Simulation summary

Task: estimate the HSE06 result for the (100) surface of Zr2Sn (space group Pnma) (8.9 Å film).
Answer: D(E) averaged from about 0.2 eV below to about 0.2 eV above E_F 0.872 states/eV per atom

Task: estimate the HSE06 result for a tetragonal AgAlCu₂(110) slab (space group P4mm, No. 99) (film 4.3 angstroms in thickness).
Answer: D(E) averaged from about 0.2 eV below to about 0.2 eV above E_F 0.441 states/eV per atom

Task: estimate the HSE06 result for the (10-10) surface of Ta2AgAl3 (space group P63/mmc) (4.5 Å film).
Answer: D(E) averaged from about 0.2 eV below to about 0.2 eV above E_F 0.702 states/eV per atom

Q: What does r²SCAN give for tetragonal CuRh₂W (space group I4/mmm, No. 139)?
A: The D(E) averaged from about 0.2 eV below to about 0.2 eV above E_F is 0.420 states/eV per atom and the average Fermi velocity is 5.859 10⁵ m/s.

Q: What does WC give for the (10-10) surface of SrAu2In (space group P63/mmc) (12.4 Å film)?
A: The D(E) averaged from about 0.2 eV below to about 0.2 eV above E_F is 0.488 states/eV per atom.

Q: What does HSE06 give for a monoclinic Au₄Cu₂Sr₃(001) slab (space group C2/m, No. 12) (film 8.4 angstroms in thickness) (remark: doubtful)?
A: The D(E) averaged from about 0.2 eV below to about 0.2 eV above E_F is 0.316 states/eV per atom.

Q: What does HSE06 give for a tetragonal NiPd₅(101) slab (space group P4/mmm, No. 123) (film 10.6 angstroms in thickness)?
A: The D(E) averaged from about 0.2 eV below to about 0.2 eV above E_F is 0.383 states/eV per atom, the spin polarisation in the vicinity of the Fermi level is -48.84 % and the maximum site-projected spin moment is 1.481 μ_B.

Q: What does PBEsol give for the (010) surface of BaRu2Ge2 (space group Fddd) (13.1 Å film)?
A: The D(E) averaged from about 0.2 eV below to about 0.2 eV above E_F is 0.637 states/eV per atom.